According to rVV10, ordered Hf$_{0.5}$Ti$_{0.5}$Zr$_{2}$Ga$_{2}$ (space group P4/m, No. 83) has a net magnetic moment μ of 0.16 μB per atom.
At the SOGGA level, Ni$_{2}$Mo$_{3}$O$_{8}$ (space group P6$_{3}$mc, No. 186) (+1% strain applied along the [0001] axis) (remark: doubtful: a label or description may not fit the structure that was computed) shows a net magnetic moment μ of 0.30 μB per atom.
According to PBEsol, Rb$_{3}$CrSe$_{4}$ (space group I$\bar{4}$3m, No. 217) has a net magnetic moment μ of 0.12 μB per atom.
At the PBEsol level, Mn3Ga (space group Pmm2) (at 4 GPa) (remark: doubtful) shows a net magnetic moment μ of 0.28 μB per atom. In the lab, Mn3Ga (D022, I4/mmm) at ambient pressure shows a saturation moment per atom of 0.26 μB.
According to HSE06, VCrIr$_{6}$ (space group P4/mmm, No. 123) has a net magnetic moment μ of 0.21 μB per atom.
According to PBEsol, NbFeIrNi (space group Pmmm, No. 47) ((001) biaxial strain, ε$_{∥}$ = -4.5%, ε$_{⊥}$ = 0) has a net magnetic moment μ of 0.17 μB per atom.
At the r²SCAN level, In$_{2}$RuAlO$_{6}$ (space group R$\bar{3}$, No. 148) (cell parameters taken from Bi$_{2}$RuAlO$_{6}$) shows a net magnetic moment μ of 0.10 μB per atom.
At the PBEsol+SOC level, FeCo$_{2}$PtNi$_{4}$ (space group Pmmm, No. 47) shows a net magnetic moment μ of 1.12 μB per atom.
At the MS1 level, Nb$_{2}$MnFeIr$_{2}$Al$_{2}$ (space group P$\bar{4}$m2, No. 115) (biaxial ε$_{∥}$ = +1.5%, (001) plane) shows a net magnetic moment μ of 0.12 μB per atom.
According to LDA (VWN), CoPd5 (space group Cmmm) (at 2.5 GPa) has a net magnetic moment μ of 0.62 μB per atom.
At the PBEsol level, Mn$_{3}$Co$_{3}$Ni$_{2}$ (space group Immm, No. 71) ((100) biaxial strain, ε$_{∥}$ = +3%, ε$_{⊥}$ = 0) shows a net magnetic moment μ of 1.67 μB per atom.
According to MS0, Hf$_{3}$FeCo$_{2}$ (space group P4/mmm, No. 123) (remark: doubtful) has a net magnetic moment μ of 0.35 μB per atom.
According to r2SCAN+rVV10, Mn2Co3NiAu2N (space group Fmm2) (-1.5% biaxial strain in the (001) plane) has a net magnetic moment μ of 1.41 μB per atom.
According to PBEsol, double perovskite Sr$_{2}$CaIrO$_{6}$ (remark: not the ground state) has a net magnetic moment μ of 0.28 μB per atom.
According to HSE06, CoAl$_{4}$Ni$_{2}$Cu (space group P4mm, No. 99) has a net magnetic moment μ of 0.13 μB per atom.
According to PBEsol, Mg4MnPd5 (space group P4/mmm) (remark: not the ground state) has a net magnetic moment μ of 0.43 μB per atom.
According to PBEsol, cubic Laves phase UIr$_{2}$ has a net magnetic moment μ of 0.37 μB per atom.
At the r²SCAN level, FeCu$_{3}$Ni$_{3}$ (space group I4mm, No. 107) shows a net magnetic moment μ of 0.59 μB per atom.
According to rev-vdW-DF2, CrTlOCl$_{4}$ (space group C2, No. 5) (cell parameters taken from MoTlOCl$_{4}$) has a net magnetic moment μ of 0.14 μB per atom.
At the PBEsol level, Fe3DyB2 (space group P6/mmm) (shear strain of +4.5% between the [11-20] and [0001] directions) (remark: doubtful: a reported test of magnetic order or of stability may not show what is said of it) shows a net magnetic moment μ of 1.21 μB per atom.
According to r²SCAN, PtMnO$_{2}$ (space group R$\bar{3}$m, No. 166) (cell parameters taken from PtCoO$_{2}$) has a net magnetic moment μ of 0.94 μB per atom.
At the r²SCAN level, MnAl$_{2}$Ge (space group Cmcm, No. 63) (ferromagnetic) shows a net magnetic moment μ of 0.21 μB per atom.
According to vdW-DF2, Pd6NiAg (space group P4/mmm) (-0.5% uniaxial strain along [001]) (remark: doubtful) has a net magnetic moment μ of 0.16 μB per atom.
According to r²SCAN, Ir$_{5}$Ni$_{4}$ (space group I4/mmm, No. 139) has a net magnetic moment μ of 0.56 μB per atom.